Simulation summary

Compound & Space group & Method & Remark & Result \\
\hline
Mo$_{6}$Nb$_{3}$W(10-1) & P2$_{1}$/m & DFT-r2SCAN & - & surface energy 3.19 J/m² \\
Ni$_{3}$O$_{4}$(201) & Cmmm & DFT-r2SCAN & - & surface energy 1.18 J/m² \\
Sc7TaB24O48 & P1 & DFT-r2SCAN & - & V/N 11.2 A^3/atom \\
Bi$_{7}$Cu$_{16}$O$_{32}$Ta & C2 & HSEsol & - & ΔH$_{f}$ -0.93 eV per atom \\
Ge$_{2}$SiSn(114) & I-42d & DFT-PBEsol & may be polar & surface energy 0.96 J/m² \\
Al$_{2}$IrMn(110) & P4/mmm & DFT-r2SCAN & - & surface energy 1.90 J/m² \\
MgZrO3 & R-3 & r²SCAN+rVV10 & - & electron effective mass m* 3.64 m_0 \\
GeIn$_{2}$N$_{4}$Zn & Pmn2$_{1}$ & r²SCAN+rVV10 & - & V/N 13.3 A^3/atom \\
Au$_{4}$Sc & I4/m & DFT-r2SCAN & - & modulus of elasticity in shear 44 GPa; tensile modulus 119 GPa \\
C$_{4}$MoTa$_{4}$(310) & I4/m & DFT-r2SCAN & - & surface energy 2.09 J/m² \\
Si$_{4}$Y$_{5}$(102) & P4$_{1}$2$_{1}$2 & DFT-r2SCAN & - & WF 3.45 eV \\
Bi2MgTiO6 & R3 & DFT-r2SCAN & - & V/N 12.6 A^3/atom \\